r²SCAN predicts that Al₂Ga₂Nd (space group I4/mmm, #139) has an imaginary part of the dielectric constant due to interband transitions at 3 eV of 18 and an imaginary part of the dielectric constant due to interband transitions at 5 eV of 7.8.
r²SCAN predicts that B2 PdZn (space group Pm-3m) has an imaginary part of the dielectric constant due to interband transitions at 3 eV of 7.7 and an imaginary part of the dielectric constant due to interband transitions at 5 eV of 6.8.
r²SCAN gives HfNbSb (space group Pnma) an imaginary part of the dielectric constant due to interband transitions at 3 eV of 14 and an imaginary part of the dielectric constant due to interband transitions at 5 eV of 9.0.
r²SCAN predicts that SrZn2Sn2 (space group P4/nmm) has an imaginary part of the dielectric constant due to interband transitions at 0.5 eV of 39, an imaginary part of the dielectric constant due to interband transitions at 0.75 eV of 16, an imaginary part of the dielectric constant due to interband transitions at 1 eV of 9.5, an imaginary part of the dielectric constant due to interband transitions at 1.25 eV of 7.5, an imaginary part of the dielectric constant due to interband transitions at 1.5 eV of 12 and an imaginary part of the dielectric constant due to interband transitions at 2 eV of 26.
r²SCAN gives Zn₂Hf₃ (space group P4/mmm, #123) an imaginary part of the dielectric constant due to interband transitions at 3 eV of 15 and an imaginary part of the dielectric constant due to interband transitions at 5 eV of 7.0.
r²SCAN+rVV10 gives Bi₃SnAu₃ (space group R3̄, #148) an imaginary part of the dielectric constant due to interband transitions at 0.5 eV of 122, an imaginary part of the dielectric constant due to interband transitions at 0.75 eV of 75, an imaginary part of the dielectric constant due to interband transitions at 1 eV of 51, an imaginary part of the dielectric constant due to interband transitions at 1.25 eV of 42, an imaginary part of the dielectric constant due to interband transitions at 1.5 eV of 40 and an imaginary part of the dielectric constant due to interband transitions at 2 eV of 28.
r²SCAN predicts that RuCo₄Mn₅ (space group P4/mmm, #123) has an imaginary part of the dielectric constant due to interband transitions at 0.5 eV of 81, an imaginary part of the dielectric constant due to interband transitions at 0.75 eV of 49, an imaginary part of the dielectric constant due to interband transitions at 1 eV of 33, an imaginary part of the dielectric constant due to interband transitions at 1.25 eV of 22, an imaginary part of the dielectric constant due to interband transitions at 1.5 eV of 18 and an imaginary part of the dielectric constant due to interband transitions at 2 eV of 18.
r²SCAN predicts that Sr5AuZn2 (space group I4/mcm) has an imaginary part of the dielectric constant due to interband transitions at 0.5 eV of 54, an imaginary part of the dielectric constant due to interband transitions at 0.75 eV of 45, an imaginary part of the dielectric constant due to interband transitions at 1 eV of 36, an imaginary part of the dielectric constant due to interband transitions at 1.25 eV of 28, an imaginary part of the dielectric constant due to interband transitions at 1.5 eV of 19 and an imaginary part of the dielectric constant due to interband transitions at 2 eV of 9.7.
r²SCAN gives GaMg₃ (space group Pm3̄m, #221) an imaginary part of the dielectric constant due to interband transitions at 3 eV of 8.1 and an imaginary part of the dielectric constant due to interband transitions at 5 eV of 1.3.
r²SCAN predicts that Ag₅Zr₃ (space group P4/mmm, #123) has an imaginary part of the dielectric constant due to interband transitions at 3 eV of 9.6 and an imaginary part of the dielectric constant due to interband transitions at 5 eV of 5.9.
r²SCAN predicts that Ga₅PtZr (space group P4/mmm, #123) has an imaginary part of the dielectric constant due to interband transitions at 3 eV of 17 and an imaginary part of the dielectric constant due to interband transitions at 5 eV of 11.
r²SCAN+rVV10 gives Ca₂As (space group Fm3̄m, #225) an imaginary part of the dielectric constant due to interband transitions at 3 eV of 3.6 and an imaginary part of the dielectric constant due to interband transitions at 5 eV of 5.4.
r²SCAN gives Al₂La₃O₇ (space group I4/mmm, #139) an imaginary part of the dielectric constant due to interband transitions at 3 eV of 1.6 and an imaginary part of the dielectric constant due to interband transitions at 5 eV of 0.76.
r²SCAN gives Pt₃Pd₃Ge₂ (space group Pmmm, #47) an imaginary part of the dielectric constant due to interband transitions at 3 eV of 20 and an imaginary part of the dielectric constant due to interband transitions at 5 eV of 7.5.
r²SCAN+rVV10 gives Sr₂P (space group R3̄m, #166) an imaginary part of the dielectric constant due to interband transitions at 3 eV of 4.9 and an imaginary part of the dielectric constant due to interband transitions at 5 eV of 3.5.
r²SCAN gives Al₅Zn₃La₂ (space group Ibam, #72) an imaginary part of the dielectric constant due to interband transitions at 3 eV of 18 and an imaginary part of the dielectric constant due to interband transitions at 5 eV of 8.1.
r²SCAN predicts that Ga₃Pd₅ (space group Cmmm, #65) has an imaginary part of the dielectric constant due to interband transitions at 0.5 eV of 37, an imaginary part of the dielectric constant due to interband transitions at 0.75 eV of 46, an imaginary part of the dielectric constant due to interband transitions at 1 eV of 36, an imaginary part of the dielectric constant due to interband transitions at 1.25 eV of 29, an imaginary part of the dielectric constant due to interband transitions at 1.5 eV of 28 and an imaginary part of the dielectric constant due to interband transitions at 2 eV of 21.
r²SCAN gives Ir₂Ca₈Sr (space group C2/m, #12) an imaginary part of the dielectric constant due to interband transitions at 3 eV of 4.9 and an imaginary part of the dielectric constant due to interband transitions at 5 eV of 2.5.
r²SCAN predicts that NiAsS (space group P2₁3, #198) has an imaginary part of the dielectric constant due to interband transitions at 3 eV of 23 and an imaginary part of the dielectric constant due to interband transitions at 5 eV of 7.3.
r²SCAN predicts that Sr3Pt8In (space group R3m) has an imaginary part of the dielectric constant due to interband transitions at 3 eV of 14 and an imaginary part of the dielectric constant due to interband transitions at 5 eV of 6.1.
r²SCAN predicts that Sn₆InCo₄ (space group I4̄2m, #121) has an imaginary part of the dielectric constant due to interband transitions at 0.5 eV of 43, an imaginary part of the dielectric constant due to interband transitions at 0.75 eV of 17, an imaginary part of the dielectric constant due to interband transitions at 1 eV of 17, an imaginary part of the dielectric constant due to interband transitions at 1.25 eV of 18, an imaginary part of the dielectric constant due to interband transitions at 1.5 eV of 21 and an imaginary part of the dielectric constant due to interband transitions at 2 eV of 20.
r²SCAN gives Pt₃RuLa₂Si₄ (space group P4̄m2, #115) an imaginary part of the dielectric constant due to interband transitions at 3 eV of 14 and an imaginary part of the dielectric constant due to interband transitions at 5 eV of 9.1.
r²SCAN gives Ru₄LaP₄ (space group P4/mmm, #123) an imaginary part of the dielectric constant due to interband transitions at 0.5 eV of 48, an imaginary part of the dielectric constant due to interband transitions at 0.75 eV of 28, an imaginary part of the dielectric constant due to interband transitions at 1 eV of 25, an imaginary part of the dielectric constant due to interband transitions at 1.25 eV of 19, an imaginary part of the dielectric constant due to interband transitions at 1.5 eV of 16 and an imaginary part of the dielectric constant due to interband transitions at 2 eV of 16.
r²SCAN predicts that Ga₂Cu₉Y (space group I4₁/amd, #141) has an imaginary part of the dielectric constant due to interband transitions at 0.5 eV of 186, an imaginary part of the dielectric constant due to interband transitions at 0.75 eV of 73, an imaginary part of the dielectric constant due to interband transitions at 1 eV of 39, an imaginary part of the dielectric constant due to interband transitions at 1.25 eV of 20, an imaginary part of the dielectric constant due to interband transitions at 1.5 eV of 13 and an imaginary part of the dielectric constant due to interband transitions at 2 eV of 9.4.
r²SCAN predicts that ZnOsTh₂ (space group P2₁/m, #11) has an imaginary part of the dielectric constant due to interband transitions at 0.5 eV of 97, an imaginary part of the dielectric constant due to interband transitions at 0.75 eV of 72, an imaginary part of the dielectric constant due to interband transitions at 1 eV of 49, an imaginary part of the dielectric constant due to interband transitions at 1.25 eV of 35, an imaginary part of the dielectric constant due to interband transitions at 1.5 eV of 28 and an imaginary part of the dielectric constant due to interband transitions at 2 eV of 20.
r²SCAN predicts that Pd₆Sr₂Sb₃ (space group P6̄2m, #189) has an imaginary part of the dielectric constant due to interband transitions at 3 eV of 8.3 and an imaginary part of the dielectric constant due to interband transitions at 5 eV of 5.0.
r²SCAN+rVV10 gives La₂Sr₄Sb₃O₂ (space group I4/mmm, #139) an imaginary part of the dielectric constant due to interband transitions at 3 eV of 7.0 and an imaginary part of the dielectric constant due to interband transitions at 5 eV of 7.5.
r²SCAN gives Pd₃SrSi₂ (space group Imma, #74) an imaginary part of the dielectric constant due to interband transitions at 0.5 eV of 57, an imaginary part of the dielectric constant due to interband transitions at 0.75 eV of 31, an imaginary part of the dielectric constant due to interband transitions at 1 eV of 19, an imaginary part of the dielectric constant due to interband transitions at 1.25 eV of 20, an imaginary part of the dielectric constant due to interband transitions at 1.5 eV of 15 and an imaginary part of the dielectric constant due to interband transitions at 2 eV of 12.
r²SCAN predicts that SnRu₅Ta₂B₂ (space group P4/mbm, #127) has an imaginary part of the dielectric constant due to interband transitions at 3 eV of 25 and an imaginary part of the dielectric constant due to interband transitions at 5 eV of 15.
r²SCAN gives ZnIrRhFe (space group F4̄3m, #216) an imaginary part of the dielectric constant due to interband transitions at 0.5 eV of 19, an imaginary part of the dielectric constant due to interband transitions at 0.75 eV of 11, an imaginary part of the dielectric constant due to interband transitions at 1 eV of 10, an imaginary part of the dielectric constant due to interband transitions at 1.25 eV of 17, an imaginary part of the dielectric constant due to interband transitions at 1.5 eV of 32 and an imaginary part of the dielectric constant due to interband transitions at 2 eV of 35.
r²SCAN+rVV10 gives LaSrTe₂ (space group R3̄m, #166) an imaginary part of the dielectric constant due to interband transitions at 0.5 eV of 2.5, an imaginary part of the dielectric constant due to interband transitions at 0.75 eV of 5.5, an imaginary part of the dielectric constant due to interband transitions at 1 eV of 1.7, an imaginary part of the dielectric constant due to interband transitions at 1.25 eV of 1.4, an imaginary part of the dielectric constant due to interband transitions at 1.5 eV of 2.9 and an imaginary part of the dielectric constant due to interband transitions at 2 eV of 1.9.
r²SCAN predicts that GaY₂CaO (space group P4/mmm, #123) has an imaginary part of the dielectric constant due to interband transitions at 3 eV of 9.4 and an imaginary part of the dielectric constant due to interband transitions at 5 eV of 7.2.